| crystal | space group | system | functional | remark | result |
|---|---|---|---|---|---|
| isolated Tc⁰–Au⁰ atom pair | - | zero of energy at infinitely separated atoms, lowest electronic state obtained | scalar-relativistic Hartree-Fock | not checked against measurements | interaction energy (1.5 Å apart) 31.94 eV; interaction energy (1.6 Å apart) 21.72 eV; interaction energy (1.8 Å apart) 9.270 eV; interaction energy (2 Å apart) 3.242 eV; interaction energy (2.2 Å apart) 0.489 eV |
| the Σ9 (114)[1-10] symmetric tilt grain boundary in bcc Mo | - | - | RPBE | not checked against measurements | work of separation 3.98 J/m² |
| isolated Ni⁰–Hg⁰ atom pair | - | most stable electronic state found, plus sign indicates excess positive charge on the Hg side | scalar-relativistic r²SCAN | - | dipole moment (2.4 Å apart) 0.71 D |
| cubic LuAl2 | Fd-3m | interstitial chlorine atom | RPBE | not checked against measurements | formation energy relative to that of Cl's most stable site (extreme Al-rich limit, where a native defect costs no energy) 2.22 eV; formation energy relative to that of Cl's most stable site (extreme Lu-rich limit, where a native defect costs no energy) 1.55 eV; formation energy relative to that of Cl's most stable site (chemical potentials midway between their two extremes) 1.22 eV |